DFT results

GGA-PBEsol gives Nd2BiO2 (I4/mmm) a net magnetization of 1.23 μB/atom.

HSE predicts that NiMoO3 (R-3) (+1% biaxial strain in the (0001) plane) (remark: doubtful: the run may have ended in a false, metastable or unconverged electronic or spin state) has a net magnetization of 0.20 μB/atom.

PBEsol+SOC gives NbPd$_{2}$Cu (P4/mmm, No. 123) (remark: doubtful: a missing or small moment may come from starting with too little spin, or none) a net magnetization of 0.00 μB/atom.

rVV10 gives VZr$_{2}$S$_{3}$Se$_{3}$ (P3m1, No. 156) a net magnetization of 0.12 μB/atom.

HSE12s gives NbMnRuIr (F$\bar{4}$3m, No. 216) (+0.5% biaxial strain in the (111) plane) a net magnetization of 1.24 μB/atom.

WC gives FePt$_{2}$Ni (P4/mmm, No. 123) a net magnetization of 1.16 μB/atom.

r2SCAN+rVV10 predicts that VHgBr4 (C2/m, No. 12) (remark: not the ground state) has a net magnetization of 0.50 μB/atom.

r²SCAN predicts that Sr$_{2}$MnO$_{3}$ (Immm, No. 71) (-1% uniaxial strain along [010]) has a net magnetization of 0.58 μB/atom.

PBEsol+SOC gives FeAlH$_{6}$ (R$\bar{3}$, No. 148) a net magnetization of 0.12 μB/atom.

HSE gives BaSrMnTeO$_{6}$ (F$\bar{4}$3m, No. 216) (remark: not the ground state) a net magnetization of 0.50 μB/atom.

MVS gives CrPtS2 (R-3m) a net magnetization of 0.48 μB/atom.

HSE gives Ti$_{3}$Cu$_{2}$Al$_{3}$ (P3m1, No. 156) a net magnetization of 0.34 μB/atom.

r2SCAN+rVV10 predicts that CaCo2P2 (I4/mmm) has a net magnetization of 0.28 μB/atom.

GGA-PBEsol gives Cr2Ni3AuPd2 (Fmmm) a net magnetization of 0.67 μB/atom.

GGA-PBEsol predicts that Co$_{2}$ZnSn (Fm$\bar{3}$m, No. 225) (+0.8% biaxial strain in the (110) plane) has a net magnetization of 0.09 μB/atom.

PBEsol+SOC gives NdScSi (I4/mmm, No. 139) a net magnetization of 1.32 μB/atom.

HISS predicts that Pr$_{2}$Ti$_{2}$O$_{5}$S$_{2}$ (I4/mmm, No. 139) has a net magnetization of 0.36 μB/atom.

PBEsol+SOC gives Ti3In2 (R-3m) a net magnetization of 0.29 μB/atom.

DFT-LDA predicts that BaCu$_{3}$O$_{4}$ (Cmmm, No. 65) (+4.5% uniaxial strain along [001]) has a net magnetization of 0.00 μB/atom.

HSE predicts that ZnCrF6 (R-3) (-1.2% uniaxial strain along [0001]) has a net magnetization of 0.25 μB/atom.

HSE gives Co5Ni (P4/mmm) (remark: doubtful: the run may have ended in a false, metastable or unconverged electronic or spin state) a net magnetization of 1.74 μB/atom.

r2SCAN+SOC gives NdHI$_{2}$ (P6$_{3}$/mmc, No. 194) (+2.25% shear strain between [11-20] and [0001]) a net magnetization of 0.75 μB/atom.

GGA-PBEsol predicts that Zr3FeO (Pm-3m) (remark: not the ground state) has a net magnetization of 0.46 μB/atom.

r²SCAN gives cesium hexafluoroosmate(V) (R$\bar{3}$, No. 148) (-1.5% uniaxial strain along [1-100]) a net magnetization of 0.38 μB/atom.